First-principles data

- hafnium titanium arsenide (HfTi2As2) (space group P4/mbm): r²SCAN width of hyperbolic range 0.00 eV, mean interband ε2 from 800 to 2500 nm 39
- Ag5 F4 Se1 (space group I4/m): r²SCAN width of hyperbolic range 0.22 eV, mean interband ε2 from 800 to 2500 nm 4.1
- La2CoZnIn intermetallic (space group P4/mmm): r²SCAN width of hyperbolic range 0.00 eV, mean interband ε2 from 800 to 2500 nm 43
- indium tantalum sulfide (InTa4S8) (space group P6_3/mmc): r²SCAN width of hyperbolic range 0.61 eV, mean interband ε2 from 800 to 2500 nm 3.7
- lanthanum ruthenium germanide (LaRuGe3) (space group I4mm): r²SCAN width of hyperbolic range 0.00 eV, mean interband ε2 from 800 to 2500 nm 26
- NbPd14Au intermetallic (space group P4/mmm): r²SCAN width of hyperbolic range 0.00 eV, mean interband ε2 from 800 to 2500 nm 65
- SrIrSb (space group C2/m): r²SCAN+rVV10 width of hyperbolic range 0.00 eV, mean interband ε2 from 800 to 2500 nm 20
- Pd2ZnAl8 intermetallic (space group C2/m): r²SCAN width of hyperbolic range 0.00 eV, mean interband ε2 from 800 to 2500 nm 53
- N1 P2 V4 (space group Pbam): r²SCAN width of hyperbolic range 0.00 eV, mean interband ε2 from 800 to 2500 nm 48
- barium indium germanide (Ba3In4Ge4) (space group Immm): r²SCAN width of hyperbolic range 0.00 eV, mean interband ε2 from 800 to 2500 nm 34
- Ca7Pd2Au2 intermetallic (space group Imm2): r²SCAN width of hyperbolic range 0.00 eV, mean interband ε2 from 800 to 2500 nm 35
- Y3Pd2CuAl3 (space group P-62m): r²SCAN width of hyperbolic range 0.00 eV, mean interband ε2 from 800 to 2500 nm 32
- Ca5Pd2Au intermetallic (space group I4/mcm): r²SCAN width of hyperbolic range 0.00 eV, mean interband ε2 from 800 to 2500 nm 33
- nickel copper silicide (Ni3Cu2Si2) (space group R-3m): r²SCAN width of hyperbolic range 0.00 eV, mean interband ε2 from 800 to 2500 nm 28
- PtCu intermetallic (space group P-6m2): r²SCAN width of hyperbolic range 0.00 eV, mean interband ε2 from 800 to 2500 nm 31
- TiNbPd14 intermetallic (space group P4/mmm): r²SCAN width of hyperbolic range 0.00 eV, mean interband ε2 from 800 to 2500 nm 44
- Mg3TiPt4 (space group Pmma): r²SCAN width of hyperbolic range 0.00 eV, mean interband ε2 from 800 to 2500 nm 43
- Sr2LaZn3 intermetallic (space group Cmmm): r²SCAN width of hyperbolic range 0.00 eV, mean interband ε2 from 800 to 2500 nm 35
- NbWMo intermetallic (space group I4mm): r²SCAN width of hyperbolic range 0.00 eV, mean interband ε2 from 800 to 2500 nm 41
- Zn2Ga3Al intermetallic (space group P2_1/m): r²SCAN width of hyperbolic range 0.00 eV, mean interband ε2 from 800 to 2500 nm 71
- Ag6Zn5Sn intermetallic (space group P2/m): r²SCAN width of hyperbolic range 0.00 eV, mean interband ε2 from 800 to 2500 nm 46
- BaRhIn2 (space group Cmcm): r²SCAN width of hyperbolic range 0.00 eV, mean interband ε2 from 800 to 2500 nm 31
- Y2InAl intermetallic (space group P4/mmm): r²SCAN width of hyperbolic range 0.00 eV, mean interband ε2 from 800 to 2500 nm 27
- palladium phosphide (Pd12P5) (space group I4/m): r²SCAN width of hyperbolic range 0.00 eV, mean interband ε2 from 800 to 2500 nm 30